{"formula": "monoclinic C4H9FeN2O2S", "sg": "#12", "xc": "r2SCAN+rVV10", "convex hull distance ΔE_hull [meV atom⁻¹]": 332, "atomisation energy per atom [eV per atom]": 4.17, "density ρ [g/cm^3]": 1.81}